Computed values

## Be-doped wurtzite ZnO with Be on 25% of cation sites, (0001) film at 0% biaxial strain, one quasi-random Zn36Be12O48 cell, lowest unconstrained path found for polarization reversal in 48 formula units
r2SCAN+rVV10 results
V‡ per cation site: 21.02 Å3
c/a ratio at the saddle point: 1.648
computed E_gap (at the transition state): 1.92 eV

## hydroxylated α-cristobalite SiO₂(101) (single silanols, 4.9 OH/nm²), band of the Hf-O stretch of OH bonded to Hf (mixed with the bend of OH bonded to Hf; the higher in wavenumber of 2 such; one mode per cell) at the reacting site before the step Hf-O-H* + ZrCl4 → Hf-O-ZrCl3* + HCl (earlier: HfCl4 binds at O-H and loses Cl as HCl, then H2O replaces the grafted group's Cl with OH, releasing HCl (three times)), 1.6 nm² cell
r2SCAN+rVV10 results
average length of the stretching bonds: 1.987 Å
Cartesian IFC between the bonded atoms in the bond direction: 17.2 eV/Å²